Computed values

Compound  System  Method  Remark  Segregation energy from the eighth atomic layer to the top atomic layer (negative if favourable) [eV]  Segregation energy from the eighth atomic layer to the fourth atomic layer (negative if favourable) [eV]  Segregation energy from the eighth atomic layer to the sixth atomic layer (negative if favourable) [eV]
clean GaAs(001)-c(4×4)β  neutral S atom on As's site, 1.28 nm² cell  RPBE//r2SCAN+rVV10  r2SCAN+rVV10 missed its lab check; may include the trapping of the dopant's carrier  0.35  -0.51  -0.12